Computed values

r2SCAN0 run on ordered Hg₀.₅Cd₀.₅Se [Cm, No. 8] finished: mean atomic volume = 29 Å^3/atom
DFT (PBEsol) run on Ti₂MoPd [Fm3̄m, No. 225] finished: dimensionless electron–phonon coupling λel-ph = 0.141, mean free path of electrons at room temperature = 14.38 nm
r2SCAN meta-GGA run on K₂InTlI₆ [R3, No. 146] finished: softest optical mode frequency at q = 0 (negative if unstable) = 29.14 1/cm, one-third of the trace of the high-frequency dielectric tensor = 4.085, long-wavelength refractive index n∞ averaged over polarisation directions = 2.021
r2SCAN meta-GGA run on Na2ThAs2 [P-3m1], +2.4% biaxial strain in the (11-20) plane, other dimensions held finished: softest optical mode frequency at q = 0 (negative if unstable) = 92.62 1/cm